r2SCAN meta-GGA run on Mg4Pd3In [P4/mmm], neutral In-on-Pd antisite (site 1 of 3), 32-atom cell finished: D(E) averaged from about 0.4 eV below to about 0.4 eV above EF = 0.305 states/eV per atom
r2SCAN+rVV10 run on FeNi6Ge (iron nickel germanide) [P4/mmm], Co on the Fe site, 1 of 4 replaced finished: D(E) averaged from about 0.4 eV below to about 0.4 eV above EF = 0.666 states/eV per atom, spin polarization P close to the Fermi level = -53.98 %, total magnetic moment per cell = 24.32 μ_B, largest local magnetic moment (spin contribution) = 3.267 μ_B
HISS run on TiCrAlC [P-6m2], neutral Al vacancy (next to 6 Al and 6 Cr), 32-atom cell finished: D(E) averaged from about 0.4 eV below to about 0.4 eV above EF = 0.215 states/eV per atom, spin polarization P close to the Fermi level = -11.92 %, total magnetic moment per cell = 16.87 μ_B, largest local magnetic moment (spin contribution) = 2.492 μ_B
HSE06 hybrid DFT run on Mg-Zn-Al compound Mg3ZnAl3 [P63/m] (remark: doubtful) finished: D(E) averaged from about 0.4 eV below to about 0.4 eV above EF = 0.327 states/eV per atom
HSE06 hybrid DFT run on Ca-Y-Pt-In compound CaYPt4In2 [P-6m2] finished: D(E) averaged from about 0.4 eV below to about 0.4 eV above EF = 0.370 states/eV per atom
DFT-LDA run on Pt3NiSe8 (platinum nickel selenide) [R-3m], Au on the Pt site, 1 of 12 replaced finished: D(E) averaged from about 0.4 eV below to about 0.4 eV above EF = 0.337 states/eV per atom
HISS run on L12 MnPd3 [Pm-3m], neutral Pd-on-Mn antisite, 32-atom cell finished: D(E) averaged from about 0.4 eV below to about 0.4 eV above EF = 0.326 states/eV per atom, largest local magnetic moment (spin contribution) = 4.577 μ_B
DFT (PBEsol) run on NbRuCu [I4mm], Ti substituting for Nb, 1 in 9 finished: D(E) averaged from about 0.4 eV below to about 0.4 eV above EF = 0.627 states/eV per atom
r2SCAN meta-GGA run on BaHf3N4 [P63/mmc], Bi substituting for Hf (site 2 of 2), 1 in 18 finished: D(E) averaged from about 0.4 eV below to about 0.4 eV above EF = 0.256 states/eV per atom
DFT (PBEsol) run on Er-Pd-Cu compound ErPdCu4 [F-43m] (remark: doubtful: the run may have ended in a false, metastable or unconverged electronic or spin state) finished: D(E) averaged from about 0.4 eV below to about 0.4 eV above EF = 1.352 states/eV per atom, spin polarization P close to the Fermi level = -67.57 %, largest local magnetic moment (spin contribution) = 2.587 μ_B
N12-SX run on MoP2 (molybdenum phosphide) [Cmc21], As on the Mo site, 25% As-doped finished: D(E) averaged from about 0.4 eV below to about 0.4 eV above EF = 0.210 states/eV per atom
HSE06 hybrid DFT run on Hf-Ir-Rh compound HfIrRh2 [P4/mmm], neutral Rh-on-Hf antisite, 32-site supercell finished: D(E) averaged from about 0.4 eV below to about 0.4 eV above EF = 0.542 states/eV per atom
r2SCAN-L run on Nb3Si2 (niobium silicide) [P4/mbm], Pb on the Si site, 1 of 12 replaced finished: D(E) averaged from about 0.4 eV below to about 0.4 eV above EF = 0.575 states/eV per atom
SCAN run on Co-Ni-Al compound CoNi3Al2 [P4mm] finished: D(E) averaged from about 0.4 eV below to about 0.4 eV above EF = 0.531 states/eV per atom, spin polarization P close to the Fermi level = -8.76 %, largest local magnetic moment (spin contribution) = 1.542 μ_B
rMS-RPBEl run on Co2AlSi2 (cobalt aluminum silicide) [P-3m1] finished: D(E) averaged from about 0.4 eV below to about 0.4 eV above EF = 0.325 states/eV per atom
DFT (PBEsol) run on RuB [P-6m2], Li substituting for Ru, 1 in 18 finished: D(E) averaged from about 0.4 eV below to about 0.4 eV above EF = 0.314 states/eV per atom